{"formula": "PtIn2", "sg": "Fm-3m", "case": "Ta substituting for In, 12.5% Ta", "xc": "r2SCAN-L", "remark": "doubtful: the k-mesh, or the interpolation on it, may be too coarse", "density of states N(E) averaged over approximately E_F ± 0.4 eV [states/eV per atom]": 0.415}
{"formula": "Cu7Al3", "sg": "C2/m", "xc": "r²SCAN", "remark": "doubtful: it includes the strain energy of another functional's geometry", "heat of formation [eV/atom]": -0.20}
{"formula": "(1 0 1) Zr5Fe4Rh surface", "sg": "P4/mmm", "case": "t_film = 9.3 Å", "xc": "HSE", "magnetic moment per atom [μB/atom]": 0.47}
{"formula": "Sc4SnS3", "sg": "Cmmm", "xc": "GGA-PBEsol", "density of states N(E) averaged over approximately E_F ± 0.4 eV [states/eV per atom]": 0.463}
{"formula": "In4Ga3P2As5", "sg": "R3m", "case": "neutral As vacancy (site 1 of 5), 42-atom cell", "xc": "DFT-LDA", "remark": "doubtful: the moment doesn't fit the electron count, so bands are partly filled on this k-mesh", "total spin moment m_s of the cell [μB]": 0.700, "maximum local spin moment [μB]": 0.146}
{"formula": "SrAg3Ga9", "sg": "P-1", "case": "neutral Ga vacancy (5-fold site), 26-atom cell", "xc": "GGA-PBEsol", "remark": "doubtful: a label or description may not fit the structure that was computed", "density of states N(E) averaged over approximately E_F ± 0.4 eV [states/eV per atom]": 0.336}
{"formula": "Au32Al15Ge", "sg": "I4/mmm", "xc": "r2SCAN+D3(BJ)", "density of states N(E) averaged over approximately E_F ± 0.4 eV [states/eV per atom]": 0.225}
{"formula": "(1 1 0) Sr3CaS4 surface", "sg": "P4/mmm", "case": "t_film = 11.8 Å", "xc": "MACE-MPA-0 (machine-learned potential)", "specific surface energy [J/m²]": 0.39}
{"formula": "Sn6GeSi9", "sg": "Cm", "case": "neutral vacancy on the Si sublattice (site 7 of 9), vs. pure elements, 48 atoms/cell", "xc": "DFT-LDA", "remark": "doubtful: it includes the strain energy of another functional's geometry", "formation energy E_f [eV]": 0.62}
{"formula": "Ti2Pt9Ge", "sg": "P4/mmm", "case": "neutral antisite Ti on the Pt sublattice (site 2 of 4), supercell of 24 atoms", "xc": "MVS", "density of states N(E) averaged over approximately E_F ± 0.4 eV [states/eV per atom]": 0.603}
{"formula": "Hf3Ta3ZrV2", "sg": "R3", "xc": "r²SCAN", "heat of formation [eV/atom]": 0.13}
{"formula": "ZnV2O4", "sg": "I41/amd", "case": "Cd substituting for Zn, 1 in 4", "xc": "r2SCAN+D3(BJ)-ATM", "remark": "not the ground state", "density of states N(E) averaged over approximately E_F ± 0.4 eV [states/eV per atom]": 0.396, "spin polarisation in the vicinity of the Fermi level [%]": 99.92, "total spin moment m_s of the cell [μB]": 16, "maximum local spin moment [μB]": 1.665}
{"formula": "ScPd6Sb", "sg": "P4/mmm", "case": "Ge-for-Sb substitution, substituted fraction x = 1/4", "xc": "HSE", "substitution energy E_sub [eV]": 0.31}
{"formula": "Ti2WRh", "sg": "P4/mmm", "xc": "PET-OMat-S (machine-learned potential)", "G_H [GPa]": 71.90, "VRH-averaged elastic modulus E [GPa]": 191.6, "C11 [GPa]": 270.9, "C12 [GPa]": 169.6, "C13 [GPa]": 130.8, "C33 [GPa]": 309.0}
{"formula": "(0 1 0) CaLaO4 surface", "sg": "Cm", "case": "t_film = 6.0 Å", "xc": "AM05", "remark": "doubtful: it includes the strain energy of another functional's geometry", "specific surface energy [J/m²]": 0.81}
{"formula": "Sc8P3S4O", "sg": "R-3m", "case": "C-for-P substitution, substituted fraction x = 1/6", "xc": "vdW-DF2", "density of states N(E) averaged over approximately E_F ± 0.4 eV [states/eV per atom]": 0.411}